Simulation summary

We ran B3LYP-D4/C-PCM with 12 explicit outer waters on the monocation [Al(C₈H₄O₄)(H₂O)₄]⁺ in water solution (octahedral, singlet, ligand bound by 2 carboxyl O; ligand, in any protonation state: phthalate) and found that its mean length of the Al–O bonds to the ligand's carboxyl donors is 1.853 Å, its average Al–O_w bond distance is 1.927 Å, its number of solute–H···OH₂ hydrogen bonds to the outer waters is 8 and its no. of H-bonds accepted from outer H₂O is 3.